TaHfN₂ (Amm2, orthorhombic), neutral Hf monovacancy (site 1 of 2), periodic cell with 36 atoms
functional: GGA-PBEsol
D(E) averaged from about 0.4 eV below to about 0.4 eV above EF: 0.317 states/eV per atom

Al₂PtRh (P4/mmm, tetragonal), neutral Pt monovacancy, biaxial ε∥ = -2.25% on (001), 32 atoms/cell
functional: GGA-PBE
D(E) averaged from about 0.4 eV below to about 0.4 eV above EF: 0.435 states/eV per atom

ordered HfSnS₁.₅Te₁.₅Se (Pm, monoclinic)
functional: DFT-LDA
D(E) averaged from about 0.4 eV below to about 0.4 eV above EF: 0.249 states/eV per atom

MoVS2Se2 (P3m1), neutral S-on-Se antisite (next to 3 Mo), 24-atom cell
functional: DFT-LDA
D(E) averaged from about 0.4 eV below to about 0.4 eV above EF: 0.412 states/eV per atom
spin polarization near EF: -1.70 %
total magnetization of the cell: 0.347 μ_B
maximum local spin moment: 0.082 μ_B

WVS2Se2 (P3m1), neutral Se-on-W antisite, 24-atom cell
functional: PBE+D3(BJ)
D(E) averaged from about 0.4 eV below to about 0.4 eV above EF: 0.471 states/eV per atom
spin polarization near EF: -12.66 %
total magnetization of the cell: 2.876 μ_B
maximum local spin moment: 0.615 μ_B

SnSeTe, free-standing 2D crystal
functional: RPBE+D3
D(E) averaged from about 0.4 eV below to about 0.4 eV above EF: 0.270 states/eV per atom

Ni3Au2Cd3 (Pmmm)
functional: r2SCAN+rVV10
D(E) averaged from about 0.4 eV below to about 0.4 eV above EF: 0.563 states/eV per atom

Cd₁₃K (Fm3̄c, cubic), In atom occupying a Cd lattice site (12-fold site), 1/26 substitution
functional: RPBE
remark: doubtful: the k-mesh, or the interpolation on it, may be too coarse
D(E) averaged from about 0.4 eV below to about 0.4 eV above EF: 0.216 states/eV per atom

Ti2S3Se (P3m1)
functional: PBE+D3(BJ)
D(E) averaged from about 0.4 eV below to about 0.4 eV above EF: 0.253 states/eV per atom

SnAu (Cmcm, orthorhombic), neutral Sn monovacancy, biaxial ε∥ = -1.5% on (112̄0), 32 atoms/cell
functional: GGA-PBEsol
D(E) averaged from about 0.4 eV below to about 0.4 eV above EF: 0.371 states/eV per atom

IrMoTi₂Si₄ (Pm, monoclinic), neutral antisite Ir on the Mo sublattice, periodic cell with 32 atoms
functional: GGA-PBE
remark: doubtful: the average over energy may be far from the value at the Fermi level itself, and can even change the other way
D(E) averaged from about 0.4 eV below to about 0.4 eV above EF: 0.569 states/eV per atom

LaCeB4C4 (P4/m)
functional: GGA-PBEsol
remark: doubtful
D(E) averaged from about 0.4 eV below to about 0.4 eV above EF: 0.464 states/eV per atom

YIn3N4 (Pm-3m), Se substituting for N (next to 4 In and 2 Y), 1 in 16
functional: revPBE
remark: doubtful: the average over energy may be far from the value at the Fermi level itself, and can even change the other way
D(E) averaged from about 0.4 eV below to about 0.4 eV above EF: 0.051 states/eV per atom

Zr2NbMoN4 (Pmm2), Ta substituting for Nb, 1 in 4
functional: DFT-LDA
D(E) averaged from about 0.4 eV below to about 0.4 eV above EF: 0.384 states/eV per atom

ordered Ba₀.₅Sr₀.₅Si₂ (P2/m, monoclinic)
functional: GGA-PBE
D(E) averaged from about 0.4 eV below to about 0.4 eV above EF: 0.293 states/eV per atom

fluorite EuF₂
functional: GGA-PBEsol
D(E) averaged from about 0.4 eV below to about 0.4 eV above EF: 0.360 states/eV per atom
spin polarization near EF: 92.24 %
maximum local spin moment: 6.664 μ_B